First-principles data

Q: What does r²SCAN give for interstitial C in monoclinic ZrO2 [P21/c] (net spin 0 μB at charge +2 and 1 μB at charge +1) (remark: one charge is never the lowest (negative U); the host also self-traps holes; such energies were too low in their lab check)?
A: The vertical emission energy for radiative hole capture at charge state +1 is 1.33 eV and the vertical excitation energy from the VBM to the defect level, initial charge state +2 is 3.94 eV.

Task: estimate the HSE result for the H_{i}-Ti_{Al} associate in wurtzite AlN [P63mc] (overall spin moment 0 μB when the defect charge is 0, 1 μB when it is -1) (remark: such energies were too low in their lab check).
Answer: vertical luminescence energy for conduction-band electron capture, initial defect charge 0 0.68 eV, E_abs for electron photoemission to the conduction band from q = -1 (vertical) 2.21 eV, vertical emission energy for radiative hole capture at charge state -1 3.38 eV and vertical excitation energy from the VBM to the defect level, initial charge state 0 4.91 eV

Task: estimate the r²SCAN result for the W_{i} defect in zinc blende GaAs [F-43m] (overall spin moment 3 μB when the defect charge is +3, 2 μB when it is +2) (remark: one charge would lose its carrier to a band; such energies were too low in their lab check).
Answer: vertical luminescence energy for conduction-band electron capture, initial defect charge +3 0.95 eV

Task: estimate the DD-r²SCAN result for the Sn_{Ti} defect in anatase TiO2 (overall spin moment 1 μB when the defect charge is +1, 0 μB when it is 0) (remark: such values missed their lab check).
Answer: vertical luminescence energy for conduction-band electron capture, initial defect charge +1 1.81 eV

Q: What does HSE give for N on O's site next to a vacancy of Ga in beta-Ga2O3 [C2/m] (on the Ga site with 4 O neighbours at a mean 1.84 Å and the O site with 3 Ga neighbours at a mean 1.87 Å, net spin 2 μB at charge 0 and 1 μB at charge -1) (remark: one charge is never the lowest (negative U); the host also self-traps holes; such energies were too low in their lab check)?
A: The vertical emission energy for radiative hole capture at charge state -1 is 1.34 eV.

Task: estimate the DD-r²SCAN result for the B_{Ge} defect in α-quartz GeO2 (total magnetic moment 2 μB for q = +1 and 1 μB for q = 0, metastable configuration at q = +1) (remark: the same atoms are lower as another defect; such values missed their lab check).
Answer: vertical luminescence energy for conduction-band electron capture, initial defect charge +1 4.56 eV, E_abs for electron photoemission to the conduction band from q = 0 (vertical) 7.66 eV, vertical emission energy for radiative hole capture at charge state 0 0.16 eV and vertical excitation energy from the VBM to the defect level, initial charge state +1 3.26 eV

Task: estimate the DD-r²SCAN result for the N_{i}-Ge_{Ga} associate in α-GaN (overall spin moment 1 μB when the defect charge is +1, 0 μB when it is 0) (remark: such values missed their lab check).
Answer: vertical luminescence energy for conduction-band electron capture, initial defect charge +1 0.87 eV, E_abs for electron photoemission to the conduction band from q = 0 (vertical) 2.48 eV, vertical emission energy for radiative hole capture at charge state 0 1.21 eV and vertical excitation energy from the VBM to the defect level, initial charge state +1 2.82 eV

Q: What does HISS give for the Co_{In} defect in bixbyite In2O3 (indium site having 6 oxygen neighbours, mean distance 2.18 Å, excess of spin-up over spin-down worth 4 μB at charge 0 and 3 μB at charge -1) (remark: the host also self-traps holes; such values missed their lab check)?
A: The vertical emission energy for radiative hole capture at charge state -1 is 1.17 eV and the vertical excitation energy from the VBM to the defect level, initial charge state 0 is 3.19 eV.

Task: estimate the HISS result for C on O's site next to a vacancy of O in monoclinic HfO2 [P21/c] (on the O site with 4 Hf neighbours at a mean 2.20 Å and the O site with 4 Hf neighbours at a mean 2.20 Å, net spin 1 μB at charge -1 and 0 μB at charge -2, in a metastable form at charge -1) (remark: the host also self-traps holes; such values missed their lab check).
Answer: vertical emission energy for radiative hole capture at charge state -2 4.09 eV and vertical excitation energy from the VBM to the defect level, initial charge state -1 5.99 eV

Q: What does HSE give for the Mo_{Al} defect in alpha-Al2O3 (overall spin moment 0 μB when the defect charge is +3, 1 μB when it is +2) (remark: such energies were too low in their lab check)?
A: The vertical luminescence energy for conduction-band electron capture, initial defect charge +3 is 5.46 eV, the E_abs for electron photoemission to the conduction band from q = +2 (vertical) is 7.85 eV, the vertical emission energy for radiative hole capture at charge state +2 is 0.26 eV and the vertical excitation energy from the VBM to the defect level, initial charge state +3 is 2.66 eV.

Task: estimate the HSE result for the V_{C}-Ge_{Si} associate in 4H-SiC (hk pair with h on the Si sublattice and k on the C sublattice, net magnetic moment 1 μB when the charge is +1 and 0 μB when it is 0) (remark: such energies were too low in their lab check).
Answer: vertical luminescence energy for conduction-band electron capture, initial defect charge +1 0.78 eV, E_abs for electron photoemission to the conduction band from q = 0 (vertical) 2.10 eV, vertical emission energy for radiative hole capture at charge state 0 1.04 eV and vertical excitation energy from the VBM to the defect level, initial charge state +1 2.36 eV

Task: estimate the HISS result for the Si_{i}-Ge_{Si} associate in diamond cubic Si [Fd-3m] (overall spin moment 0 μB when the defect charge is +2, 1 μB when it is +1) (remark: one charge is never the lowest (negative U); such values missed their lab check).
Answer: vertical luminescence energy for conduction-band electron capture, initial defect charge +2 0.29 eV, E_abs for electron photoemission to the conduction band from q = +1 (vertical) 0.99 eV, vertical emission energy for radiative hole capture at charge state +1 0.43 eV and vertical excitation energy from the VBM to the defect level, initial charge state +2 1.13 eV

Task: estimate the HSE result for Cu on Y's site in cubic Y2O3 [Ia-3] (on the Y site with 6 O neighbours at a mean 2.28 Å, net spin 1 μB at charge +1 and 2 μB at charge 0, in a metastable form at charge +1) (remark: may be a broken-symmetry spin state; such energies were too low in their lab check).
Answer: vertical luminescence energy for conduction-band electron capture, initial defect charge +1 3.93 eV

Task: estimate the HISS result for the Hg_{Ti} defect in antiferrodistortive SrTiO3 (overall spin moment 0 μB when the defect charge is +2, 1 μB when it is +1) (remark: one charge is never the lowest (negative U); depends on the cell's size; may include a distortion of the host itself; such values missed their lab check).
Answer: vertical luminescence energy for conduction-band electron capture, initial defect charge +2 1.14 eV, E_abs for electron photoemission to the conduction band from q = +1 (vertical) 3.82 eV, vertical emission energy for radiative hole capture at charge state +1 0.24 eV and vertical excitation energy from the VBM to the defect level, initial charge state +2 2.91 eV

Task: estimate the r²SCAN result for N on Ge's site next to interstitial O in diamond-cubic Ge [Fd-3m] (net spin 0 μB at charge +1 and 1 μB at charge 0) (remark: depends on the cell's size; such energies were too low in their lab check).
Answer: vertical luminescence energy for conduction-band electron capture, initial defect charge +1 0.28 eV and vertical excitation energy from the VBM to the defect level, initial charge state +1 0.17 eV

Q: What does DD-r²SCAN give for N on O's site in HfZrO4 [Pc] (on the O site with 2 Hf + 2 Zr neighbours at a mean 2.19 Å, net spin 1 μB at charge +4 and 0 μB at charge +3) (remark: it has rearranged away from the named sites; one charge is never the lowest (negative U); such values missed their lab check)?
A: The vertical luminescence energy for conduction-band electron capture, initial defect charge +4 is 3.32 eV and the E_abs for electron photoemission to the conduction band from q = +3 (vertical) is 6.27 eV.

Task: estimate the DD-r²SCAN result for the H_{i}-Ti_{Si} associate in β-Si3N4 (total magnetic moment 1 μB for q = 0 and 0 μB for q = -1, metastable configuration at q = -1) (remark: a lower electronic state was found; such values missed their lab check).
Answer: vertical luminescence energy for conduction-band electron capture, initial defect charge 0 0.36 eV, E_abs for electron photoemission to the conduction band from q = -1 (vertical) 2.47 eV, vertical emission energy for radiative hole capture at charge state -1 4.48 eV and vertical excitation energy from the VBM to the defect level, initial charge state 0 6.59 eV

Q: What does HISS give for a vacancy of Ge next to interstitial O in zinc-blende SiGe [F-43m] (an ordered alloy, net spin 1 μB at charge -1 and 0 μB at charge -2) (remark: the same atoms are lower as another defect; such values missed their lab check)?
A: The vertical luminescence energy for conduction-band electron capture, initial defect charge -1 is 0.13 eV, the E_abs for electron photoemission to the conduction band from q = -2 (vertical) is 0.46 eV, the vertical emission energy for radiative hole capture at charge state -2 is 0.89 eV and the vertical excitation energy from the VBM to the defect level, initial charge state -1 is 1.22 eV.

Task: estimate the HSE result for Co on La's site in hexagonal La2O3 [P-3m1] (net spin 3 μB at charge -1 and 2 μB at charge -2, in a metastable form at charge -1) (remark: it has rearranged away from the named sites; the host also self-traps holes; such energies were too low in their lab check).
Answer: vertical emission energy for radiative hole capture at charge state -2 2.46 eV and vertical excitation energy from the VBM to the defect level, initial charge state -1 4.74 eV

Q: What does HSE give for the V_{N} defect in c-BN (overall spin moment 1 μB when the defect charge is +2, 0 μB when it is +1) (remark: such energies were too low in their lab check)?
A: The vertical luminescence energy for conduction-band electron capture, initial defect charge +2 is 4.12 eV and the vertical excitation energy from the VBM to the defect level, initial charge state +2 is 1.67 eV.

Q: What does HSE give for the H_{i}-Al_{C} associate in C [Fd-3m] (overall spin moment 1 μB when the defect charge is -1, 0 μB when it is -2) (remark: the pair isn't bound at some charges; such energies were too low in their lab check)?
A: The vertical luminescence energy for conduction-band electron capture, initial defect charge -1 is 0.17 eV, the E_abs for electron photoemission to the conduction band from q = -2 (vertical) is 0.61 eV, the vertical emission energy for radiative hole capture at charge state -2 is 4.69 eV and the vertical excitation energy from the VBM to the defect level, initial charge state -1 is 5.13 eV.